Calculated properties

O vacancy in the near-interface region of crystalline monoclinic ZrO2(001) on amorphous SiO2, d = 1.8 Å from interface 2 into the monoclinic ZrO2 layer, site with 3 Zr nearest neighbours
functional: HSE
remark: one site in one model; not converged with the cell's size; this method missed its lab check
transition level above valence band of monoclinic ZrO2 (+2/+1): 4.12 eV
transition level below conduction band of monoclinic ZrO2 (+2/+1): 1.09 eV
transition level above valence band of amorphous SiO2 (+2/+1): 4.74 eV
transition level below conduction band of amorphous SiO2 (+2/+1): 2.73 eV